DFT results

amorphous In-Ga-Zn oxide (In:Ga:Zn = 1:1:2), Zn atom (bonded to 4 O; 3.39 Å from the defect) at an O vacancy holding one H (charge +1; as H on metal; the missing O was bonded to 1 In, 1 Ga and 2 Zn; nearest metals Zn at 1.6 Å, In at 2.0 Å, Ga at 2.5 Å, Zn at 3.1 Å and Zn at 3.3 Å) by HSE06 on r²SCAN geometries (remark: such values missed their lab check; a learned potential made the glass; includes a lasting rearrangement of the glass) -> quadrupole coupling C_Q of ⁶⁷Zn 25.5 MHz
a 3-layer stack of GaS in AbbA BaaB AbbA stacking, sites lettered from the bottom, anions in capitals by DFT-LDA (remark: not checked against measurements; the LDA lacks long-range dispersion) -> interlayer binding energy (per interface) 8.46 meV/Å²
iridium film strained to the in-plane lattice constant of bare, titanium-terminated TiN(111) by RPBE (remark: the same calculation in r2SCAN+rVV10 missed its lab check on wetting; the slab's magnetism may be an artefact) -> energy per atom to add monolayer 1 from the unstrained bulk metal (negative if it wets) -0.89 eV, energy per atom to add monolayer 2 from the unstrained bulk metal 0.97 eV, energy per atom to add monolayer 3 from the unstrained bulk metal 0.27 eV, change in surface energy from the first monolayer, against the bulk metal -1.84 J/m², binding energy per atom of the first monolayer against free atoms (positive if bound) 7.42 eV
monoclinic (P21/c) Hf0.5Zr0.5O2 with N on 1.56% of the anion sites and F on 1.56% of the anion sites, cell and ions relaxed to zero stress, single Hf₁₆Zr₁₆O₆₂NF SQS cell by HSE06 hybrid DFT (remark: not checked against measurements) -> theoretical band gap (counting any defect levels) 5.17 eV
RuO₂ adsorbed on the Ru(10-15) surface by detailed balance with unit sticking on rev-vdW-DF2 (remark: this method missed its lab check on binding energies) -> log10 of the desorption rate constant in s⁻¹ (200 °C) -51.3, log10 of the desorption rate constant in s⁻¹ (300 °C) -39.3, log10 of the desorption rate constant in s⁻¹ (400 °C) -30.9
transition state of the gas-phase reaction Hf(CH3O)(MeCp)2(CH3) + SiH3OH → Hf(OSiH3)(CH3O)(MeCp)(CH3) + MeCpH, singlet path; second reactant: a molecular model of a lone silanol, in its smallest model; surface modeled: silica; MeCpH: 1-methylcyclopentadiene by ωB97X-D3(BJ) -> magnitude of the imaginary frequency 1197 cm-1, total Hirshfeld charge on the first reactant's atoms 0.13 e
HfO₂ layer on the (001) surface of silicon, Si atom (bonded to 1 O at 1.67 Å, 2 Si at 2.39 to 2.45 Å and 1 Hf at 2.93 Å; 1.4 Å from the defect's centre; 0.2 Å into the Si from the interface) at an O vacancy (charge 0; 0.9 Å into the amorphous HfO2 from the interface) in a stack by PBEsol ΔSCF on HSE06 geometries (remark: atoms' shifts narrowly missed their lab check; one small model of the interface; the frozen core made Si's shifts 12% too large in test molecules) -> core-level Si 2p binding-energy shift (relative to the same atom without the defect) -0.99 eV, initial-state part of the Si 2p shift (relative to the same atom without the defect) -0.63 eV, final-state (screening) part of the Si 2p shift (relative to the same atom without the defect) -0.36 eV
beta-Si₃N₄ (0001) surface bearing 6.0 NH₂ and 6.0 NH per nm², etch step (*N)2SiF2 + H2(g) → (*N)SiHF2 + *NH (H2 breaking the Si-N back bond; once the site has reacted with 1 HF; the site also has a dative bond to *NH2), 1.50 nm² surface cell by ωB97M-V//r²SCAN+rVV10 with a CCSD(T) cluster correction (remark: not checked against measurements) -> adsorption energy before reaction (negative if bound) -0.10 eV
gas-phase reaction MoCl5 + Si(OCH3)(OSiH3)3 → Mo(OSi(OSiH3)3)Cl4 + CH3Cl, second reactant: a molecular model of a methoxy group; surface modeled: silica by transition-state theory with Eckart tunneling on ωB97M-V//ωB97X-D3(BJ) (remark: not checked against measurements) -> log10 of the rate constant in cm³ molecule⁻¹ s⁻¹ (100 °C, high-pressure limit) -38.3, log10 of the rate constant in cm³ molecule⁻¹ s⁻¹ (200 °C, high-pressure limit) -33.8, log10 of the rate constant in cm³ molecule⁻¹ s⁻¹ (300 °C, high-pressure limit) -30.8, log10 of the rate constant in cm³ molecule⁻¹ s⁻¹ (400 °C, high-pressure limit) -28.6
IrAl (Pm-3m) by RPBE on rescaled r²SCAN geometries (remark: not checked against measurements) -> bulk ballistic conductance per area at 300 K (along [010]) 0.345 ×10¹⁵ S/m²
t-ZrO₂ (space group P42/nmc) co-doped with 3.12% La and 3.12% Y on cation sites plus 1.56% compensating V_O per O site, cell and ions relaxed to zero stress, single Zr₃₀LaYO₆₃ SQS cell by DFT-LDA (remark: not checked against measurements) -> shortest edge of the pseudocubic cell 5.056 Å, middle edge of the pseudocubic cell 5.060 Å, longest edge of the pseudocubic cell 5.118 Å
hydroxylated alpha-Al₂O₃ (0001) surface with 15.3 bridging OH groups per square nanometre, reaction O-H* + (O)2HfCl2* → (O)3HfCl* + HCl (later ligand exchange; following O-H* + HfCl4 → O-HfCl3* + HCl and then O-H* + O-HfCl3* → (O)2HfCl2* + HCl; the grafted Hf is bonded to two O and two OH of the surface), 1.37 nm² surface cell by HSE06-D3(BJ)//r²SCAN+rVV10 (remark: not checked against measurements) -> reaction energy (to the separated products) 1.31 eV, reaction energy (to the separated products, at the best site found) 1.23 eV, reaction energy (to the adsorbed products, before desorption) 0.97 eV, desorption energy of the gaseous product 0.33 eV
the reaction Ti(N(CH3)2)2Cl2* → Ti(N(CH3)2)Cl2* + N(CH3)2* on Si-terminated C54-TiSi2(111) by optB88-vdW//rev-vdW-DF2 (remark: the same calculation in rev-vdW-DF2 missed its lab check) -> activation barrier from the adsorbed reactant 0.33 eV, energy of the transition state relative to the gas-phase reactant -1.49 eV
vacuum-separated HfO₂ (011) slab containing 8 cation planes and constructed from the non-centrosymmetric orthorhombic structure (space group Pca2_1), substitutions of 2 N for 3 O on both sides, 1 per 37 Å² cell on each, polar c-axis by r²SCAN+rVV10 (remark: not checked against measurements) -> spacing between cation layers 7 and 8 (counted from the polarization's positive face) 1.643 Å
tetragonal HfSiO₄ (hafnium silicate) (I4₁/amd), Si antisite on the Hf site (SiHf), charge -1, spin 1/2, about C1 symmetry, nucleus: O with 1 Si at 1.59 Å and 1 Hf at 2.08 Å, 2.7 Å from the atom with the most spin by r²SCAN on HSE06 geometries -> quadrupole coupling eQVzz/h of ¹⁷O -2.53 MHz, net spin on the atom (in its Voronoi cell) 0.049 electrons
interstitial F at the coincidence interface of B20 CoSi(001) with N-terminated TiN(111), one solute atom per 1.15 nm², matched at 6:15 surface cells, rotated by 0°, TiN strained by 1.5% and -2.4% by DFT (PBEsol) (remark: the same calculation in r2SCAN missed its lab check; an idealized interface, with no sites tried inside the TiN; the interface was relaxed in a higher electronic state) -> Rice-Wang change in the work of separation per solute atom (negative if embrittling) (solute on the CoSi fracture surface) -3.13 eV
amorphous oxide of In and Zn in the atomic ratio 1:1, Zn atom (neighbours O at 1.91, 1.93 and 2.04 Å; H at 1.70 Å; nearest metal Zn at 2.97 Å; 1.7 Å from the defect) at an O vacancy holding two H (charge +2; as one H on metal and a hydroxyl; the missing O was bonded to 3 In and 1 Zn; nearest metals Zn at 1.9 Å, In at 2.2 Å, In at 2.2 Å, In at 2.7 Å and Zn at 3.3 Å) by r²SCAN ΔSCF (remark: not checked against measurements; a learned potential made the glass; the structure isn't a minimum in HSE06; without the cell's charged background, about 0.2 eV higher per unit of positive charge) -> core-level Zn 2p binding-energy shift (relative to its element's mean in the defect-free film) 0.44 eV
wurtzite AlN (P63mc), C on Al's site, charge +1, atom: Al with 4 N at 1.86 to 2.00 Å, 3.1 Å from the defect by r2SCAN meta-GGA -> Bader charge of Al (ground state) 2.39 e, change in the Bader charge of Al (from the perfect crystal) -0.01 e
gas-phase reaction PH2(tBu) + H2O → PH(tBu)(OH) + H2 by transition-state theory on CCSD(T)//PBE0-D3(BJ) (remark: not checked against measurements; the barrier from the reactants' complex may be much higher) -> log10 of the rate per molecule in s⁻¹ under 100 Pa of the co-reactant (200 °C) -27.4, log10 of the rate per molecule in s⁻¹ under 100 Pa of the co-reactant (300 °C) -22.2, log10 of the rate per molecule in s⁻¹ under 100 Pa of the co-reactant (400 °C) -18.6
acetic acid adsorbed on bare Si0.5Ge0.5(100), with buckled dimers (p(2×2)), adsorbed as the whole molecule, 0.82 per square nanometre by rev-vdW-DF2//r²SCAN+rVV10 (remark: the same calculation in r2SCAN+rVV10 missed its lab check; one random arrangement of the alloy) -> adsorption energy (negative if bound) -1.15 eV
clean Si(001)-2x1, one subsurface Sn just under the site, reaction AsH3(g) → AsH2* + H* (dissociative adsorption) at the two atoms of one dimer (bare Si and bare Si), 2.36 nm² surface cell by r²SCAN+rVV10 (remark: this method missed its lab check on barriers; the adsorbed state is at another site) -> activation barrier (from the adsorbed state) 0.61 eV
methylated a-SiO₂ slab modeling SiOCH, bearing 2.8 Si-CH₃ groups and 1.4 OH groups per nm², reaction Mo(C6H6)2 → Mo(C6H6)* + C6H6, 10 Pa gas pressure, 1.45 nm² cell by transition-state theory on r²SCAN+rVV10 (remark: this method missed its lab check on sticking probabilities; a lower path may exist; an upper limit; from a constrained structure, not a true saddle; one patch of a glass that a learned potential made; the slab may have a lower form; with estimated vibrations) -> log10 of the prefactor of the reaction from the adsorbed state in s⁻¹ (250 °C) 12.1, log10 of the rate constant of the reaction from the adsorbed state in s⁻¹ (250 °C) -1.4
a Ge dangling bond (backed by three Ge) near the interface of GeO2 on Ge(001) (model 2), 0.0 Å into the Ge from interface 2 by HSE06 hybrid DFT (remark: one site in one model; one charge is only metastable; this method failed its lab check on Si and SiC) -> transition level above valence band of Ge (+1/0) -0.37 eV
the Σ37 (610)[001] symmetric tilt grain boundary in diamond-cubic Si by r2SCAN meta-GGA (remark: from thin grains and few k-points, so it can be tenths of an eV off) -> highest occupied level relative to the bulk valence band maximum -0.23 eV, lowest empty level relative to the bulk conduction band minimum 0.11 eV